First-principles data

crystal	case	theory	remark	result
pristine ZrN(100)	ordered monolayer of the carboxylic acid C13H26O2 (R-COOH → RCOO* + ½ H2, R = dodecyl), coverage 3.82 molecules nm⁻², 2 per surface cell	rev-vdW-DF2	this kind of calculation missed its lab check; such changes were mostly too negative	change in work function on coating 0.14 eV
clean platinum (111) surface	ordered monolayer of the thiol C11H24OS (R-SH → RS* + ½ H2, R = 11-hydroxyundecyl), coverage 3.75 molecules nm⁻², 1 per surface cell	rev-vdW-DF2	this kind of calculation missed its lab check; such changes were mostly too negative	change in work function on coating -2.23 eV
clean gold (111) surface	ordered monolayer of the amine C12H27N (R-NH2 → RNH2*, R = dodecyl), coverage 3.92 molecules nm⁻², 2 per surface cell	BEEF-vdW on rev-vdW-DF2 geometries	this kind of calculation missed its lab check; such changes were mostly too negative; without the herringbone reconstruction	change in work function on coating -2.42 eV
hydroxylated monoclinic-phase ZrO2 (-111), bridging OH density 4.5 per nm²	ordered monolayer of the silanetriol C4H12O3Si (O-H* + R-Si(OH)3 → O-Si(OH)2R* + H2O, R = butyl), coverage 2.25 molecules nm⁻², 1 per surface cell	optB88-vdW on rev-vdW-DF2 geometries	this kind of calculation missed its lab check; such changes were mostly too negative; the silanes aren't cross-linked; protons moved, so the layer isn't quite the equation's product; includes a rearrangement of the surface	change in work function on coating (the step in the vacuum level, with no band bending) -0.70 eV
clean nickel (111) surface	ordered monolayer of the alkyne C12H5F17 (R-C≡CH → RCC* + ½ H2, R = 1H,1H,2H,2H-perfluorodecyl), coverage 3.21 molecules nm⁻², 1 per surface cell	optB88-vdW on rev-vdW-DF2 geometries	this kind of calculation missed its lab check; such changes were mostly too negative; noisy by about 0.05 eV	change in work function on coating -0.06 eV
clean monoclinic HfO2(-111)	ordered monolayer of the sulfonic acid C4H10O3S (R-SO3H → RSO3* + H*, R = butyl, H* on a surface anion), coverage 2.29 molecules nm⁻², 1 per surface cell	rev-vdW-DF2	this kind of calculation missed its lab check; such changes were mostly too negative	change in work function on coating (the step in the vacuum level, with no band bending) -1.64 eV
(0001) face of 4H-SiC fully covered with OH, one on each surface Si atom	ordered monolayer of the aminosilane C15H35NSi (O-H* + R-SiMe2(NMe2) → O-SiMe2R* + HNMe2, R = undecyl), coverage 3.05 molecules nm⁻², 1 per surface cell	optB88-vdW on rev-vdW-DF2 geometries	this kind of calculation missed its lab check; on the hexagonally stacked one of this polytype's two terraces; such changes were mostly too negative; the uncoated slab has two close forms, which differ in work function; the reference surface relaxed to a lower form	change in work function on coating (the step in the vacuum level, with no band bending) -0.56 eV
hydroxylated rutile SnO2(110), with 4.7 terminal OH and 4.7 bridging OH per nm²	ordered monolayer of the aminosilane C12H29NSi (O-H* + R-SiMe2(NMe2) → O-SiMe2R* + HNMe2, R = octyl), 2.33 molecules per nm², 1 per cell	r2SCAN+rVV10 on rev-vdW-DF2 geometries	this kind of calculation missed its lab check; sensitive to the slab's thickness; such changes were mostly too negative	change in work function on coating (the step in the vacuum level, with no band bending) -0.22 eV